Computed values

shorted FeCAP made of (001)-oriented Pca21 Hf0.5Zr0.5O2 and (111)-oriented, titanium-terminated TiN electrodes, 8 cation planes thick, ordered alloy, rock-salt TiN strained to fit the film, abrupt single-domain model, polarization counted from cubic fluorite, with W in place of all the outermost cations and 1 O added for each outermost cation at its top interface, polarized toward the top interface, at the interface that the polarization points away from by r²SCAN+rVV10 (remark: not checked against measurements) → areal density of contacts from the film's Hf to the electrode's Ti 13.9 per nm², shortest length of contacts from the film's Hf to the electrode's Ti 2.98 Å, mean length of contacts from the film's Hf to the electrode's Ti 3.48 Å